We ran HSE06-D3(BJ)//r²SCAN+rVV10 on the reaction O-H* + SiH3(NiPr2) → O-SiH2(NiPr2)* + H2 (first ligand exchange) on α-cristobalite SiO₂(101) with a single-silanol density of 4.9 nm⁻² (1.63 nm² supercell) (remark: r2SCAN+rVV10 missed its lab check on barriers) and found that its Ea (from the adsorbed state) is 1.63 eV, its energy of the transition state with respect to the infinitely separated reactants is 0.76 eV, its reverse activation barrier Ea,r with respect to the adsorbed products is 2.29 eV and its overall barrier height including desorption, max(Ej − Ei) over all states i and later states j is 1.63 eV.